Calculations on wurtzite-structure Al0.67Sc0.33N with 16.7% of its cation sites occupied by B ((0001) thin film under +1% biaxial strain, one quasirandom Al24Sc16B8N48 supercell) with PBEsol (remark: not checked against measurements) yield a c-axis longitudinal speed of sound under open-circuit conditions of 7.95 km s⁻¹.

With r2SCAN+rVV10, we obtain for wurtzite-structure Al0.67Sc0.33N with 8.33% of its cation sites occupied by Ga ((0001) thin film under -1% biaxial strain, one quasirandom Al28Sc16Ga4N48 supercell) (remark: not checked against measurements) a c-axis longitudinal speed of sound under open-circuit conditions of 8.73 km s⁻¹.

With LDA, we obtain for wurtzite-structure GaN with 8.33% of its cation sites occupied by La (σ = 0, single SQS configuration, Ga44La4N48) (remark: not checked against measurements) a c-axis longitudinal speed of sound under open-circuit conditions of 7.40 km s⁻¹.

Calculations on wurtzite-type AlN with La substituting 25% of the cations in c-axis-oriented columns (fully relaxed Al36La12N48 supercell) with r2SCAN+rVV10 yield a c-axis longitudinal speed of sound under open-circuit conditions of 8.41 km s⁻¹.